First-principles data

* α-AgI3O8: r²SCAN electrons per atom (filled shells, Ag 4d) 9.9, band centre from the valence band top (filled shells, Ag 4d) -0.82 eV, electrons per atom (filled shells, I 5p) 2.2, band centre from the valence band top (filled shells, I 5p) -5.83 eV, electrons per atom (filled shells, O 2p) 4.8, band centre from the valence band top (filled shells, O 2p) -3.21 eV
* SrPdGa6 (P4/mmm): r²SCAN (remark: metallic, and in good metals electrons carry most of the heat) bulk over shear modulus 2.37, longitudinal sound speed 4.15 km/s, transverse sound speed 2.16 km/s, mean sound speed 2.41 km/s, Debye temperature 268 K, minimum lattice thermal conductivity 0.65 W/(m K)
* Ti6Bi2As (P-62m): r²SCAN reflectance (450 nm) 46 %, reflectance (550 nm) 47 %, reflectance (633 nm) 56 %, reflectance (650 nm) 57 %
* MgPd8Sn2 (No. 71): r²SCAN reflectance (450 nm) 58 %, reflectance (550 nm) 61 %, reflectance (633 nm) 61 %, reflectance (650 nm) 61 %
* Ca2Pt4CuAs3 (No. 115): r²SCAN unscreened plasma energy of free electrons 4.24 eV, least unscreened plasma energy over polarisations 3.48 eV, lowest plasmon 14.37 eV, sunlight absorbed by an opaque piece 48 %, daylight through a 10 nm film 34 %, width of hyperbolic range 0.00 eV
* K4SnSb2F14 (No. 2): r²SCAN gap slope with pressure -37.5 meV/GPa, computed gap slope with log volume 1.02 eV, computed least direct gap slope with log volume 1.02 eV, hydrostatic bulk modulus 27.3 GPa
* Y4Se3 (No. 166): r2SCAN+rVV10 energy of formation -1.73 eV per atom
* Sr2NiPd4Sb3 (No. 115): r²SCAN net moment 0.00 μB per atom